First-principles data

clean Si(111)-2×2 with adatoms, band of the scissor of BH2 bonded to Si (one mode per cell) at the reacting site after the step BH3(g) → BH2* + H* (at an adatom and the nearest rest atom (bare Si and bare Si)), lateral cell size 1.5 nm² by r2SCAN+rVV10 (remark: not checked against measurements; this method's intensities are noisy on Si and Ge, and weak ones by twofold or more; the product may have lower forms) -> integrated IR absorption intensity per cell, polarised along the surface normal 6.0 km/mol
hydroxylated monoclinic ZrO2(-111), with 4.5 bridging OH per nm², RuO4 adsorbed, 1.33 nm² cell, gas at 10 Pa by transition-state theory on rev-vdW-DF2//r2SCAN+rVV10 (remark: not checked against measurements; includes a rearrangement of the surface) -> log10 of the equilibrium fractional coverage by the intact molecule at 250 °C, ignoring reactions -3.6
Mo interstitial in a-GeO2, total cell charge 0, mean over cells of the lowest-energy site by DFT-r2SCAN (remark: a learned potential made the glass) -> net atomic charge of Mo from Bader analysis 2.30 e, net spin moment 2 μ_B
m-HfO2(001)/a-SiO2 heterostructure, O atom (bonded to 1 H at 0.96 Å and 2 Hf at 2.10 to 2.15 Å; bonded to the added H; 0.5 Å into the monoclinic HfO2 from the interface) at interstitial H (charge +1; 0.4 Å into the amorphous SiO2 from the interface) in a stack by PBEsol ΔSCF on HSE06 geometries (remark: atoms' shifts narrowly missed their lab check; one small model of the interface) -> O 1s binding energy shift with respect to the average peak position within the monoclinic HfO2 without the defect 1.91 eV, initial-state O 1s binding-energy shift with respect to the mean peak position inside the monoclinic HfO2 without the defect 0.98 eV, core-hole screening contribution to the O 1s binding energy shift, referenced to the average over interior sites of defect-free m-HfO2 0.93 eV
Ru_Ta defect 1.3 Å beneath the Al-terminated (110) surface of Al3Ta by BEEF-vdW on rescaled rev-vdW-DF2 geometries (remark: the same calculation in rev-vdW-DF2 missed its lab check on pure metals) -> Ru_Ta defect formation energy with chemical potentials from solid Ru and solid Ta 0.01 eV, energy of segregation from the corresponding site 4.0 Å deep to this site (negative if favorable) 0.08 eV
4H-SiC in P63mc, interstitial Zn, 4H polytype, charge +2, no free-carrier scattering, 1e20 defects/cm³, averaged over directions by r2SCAN + T-matrix and Boltzmann transport (remark: this method missed its lab check on dopants that give free carriers; the defect's scattering is probably a little low) -> LTC at 300 K with a 20 nm boundary MFP 23.2 W/m·K, LTC at 300 K with a 100 nm boundary MFP 46.7 W/m·K, LTC at 300 K with a 1000 nm boundary MFP 80.9 W/m·K
wet-etch reaction in which liquid water breaks the Si-Si bond of silicon modeled as a Si(SiH3)(OH)F-SiH3 cluster, 3 additional explicit water molecules, pure water, associative pathway, not the lowest one found by ωB97M-V/SMD//B3LYP-D4 (remark: this method missed its lab check) -> ΔG‡ at 25 °C (maximum rise in G from the reactants or any prior minimum) 82.6 kJ/mol
wurtzite AlN alloyed with Zn and Zr at 16.7% and 16.7% of the cation sites, respectively, (0001) layer biaxially strained by +2%, one quasi-random Al32Zn8Zr8N48 structure, one polar domain by DFT (LDA) (remark: not checked against measurements) -> elastic constant C11 293 GPa, elastic constant C12 133 GPa, elastic constant C13 124 GPa, elastic constant C33 213 GPa, elastic constant C44 99 GPa
the aqueous conversion of [Mn(C6H5O7)(H2O)4]⁻ (octahedral, sextet, ligand bound by 2 carboxyl O, protonated at alcohol O) to [Mn(C6H5O7)(H2O)3]⁻ (octahedral, sextet, ligand bound by 1 alcohol OH and 2 carboxyl O, protonated at coordinated alcohol O), balanced by liquid water; ligand, in any protonation state: citrate by ωB97M-V/SMD//B3LYP-D4 with no outer waters (remark: not checked against measurements) -> ΔG⦵ at 25 °C -21.0 kJ/mol
the reaction Al(CH3CH(CH3)O)(CH3)2* → Al(CH3)2* + CH3CH(CH3)O* on Al-terminated γ-TiAl(110) by optB88-vdW//rev-vdW-DF2 (remark: the same calculation in rev-vdW-DF2 missed its lab check) -> forward activation barrier from the adsorbed reactant 0.83 eV, transition-state energy referenced to the vapor-phase reactant -1.12 eV
single Cr adatom on suspended monolayer 1H (trigonal prismatic) MoS2 with one Mo site occupied by Re by HSE06+rVV10 on r2SCAN+rVV10 geometries (remark: the same calculation in r2SCAN+rVV10 missed its lab check; the top is a crossing of two electronic states) -> saddle-point energy for permeation relative to the free atom 1.07 eV, ETS for penetration vs. adatom on the pristine sheet 2.28 eV
C in Fd-3m, B on C's site next to a vacancy of C, in its lowest form at each charge by DFT-HSE06 -> (0/-1) acceptor level above the valence band 1.84 eV, dε(0/-1)/dP, referenced to the VBM -2 meV/GPa, linear pressure coefficient of E_CBM − ε(0/-1) 7 meV/GPa
Sb adatom on a free-standing 1H-WSe2 monolayer containing a single top-layer Se vacancy by RPBE on r2SCAN+rVV10 geometries (remark: the same calculation in r2SCAN+rVV10 missed its lab check) -> Eb at the lowest-energy site, relative to the free atom (positive = bound) 2.35 eV, saddle-point energy for permeation relative to the free atom 3.95 eV, relative energy of the deepest site (zero: adatom on pristine sheet) -2.43 eV, ETS for penetration vs. adatom on the pristine sheet 3.87 eV
reaction Co(EtCp)2* → Co(cyclo[C(CHCH3)CHCHCHCH])(EtCp)* + H* on Al/Co-terminated CoAl(110) precovered with 1.9 CH3CH(CH2)CH3 per nm², simulation cell of 1.6 nm² in the surface plane by harmonic transition-state theory on RPBE//rev-vdW-DF2 (remark: the program warned about an electronic state; any barrier to entering the layer is left out; may be too fast, as any rise to the separated fragments isn't counted) -> log₁₀ of the reaction probability per gas-surface collision at 300 °C, without blocking by the layer -20.3
gaseous Si(vinyl)F⁻, doublet, anion of: fluoro(vinyl)silicon by ωB97X-D3(BJ) -> Hirshfeld charge q(Si) -0.25 e, Hirshfeld charge of the vinyl ligand -0.46 e, Hirshfeld charge q(F) -0.29 e, integrated spin density on the Si atom (Hirshfeld partitioning) 0.63, vinyl ligand spin population (Hirshfeld analysis) 0.33, integrated spin density on the F atom (Hirshfeld partitioning) 0.04
NBN/Ru(10-15) adsorption system by RPBE//rev-vdW-DF2 (remark: the same calculation in rev-vdW-DF2 missed its lab check) -> formation energy E_f with respect to gaseous NH3, BH3 and H2 -0.89 eV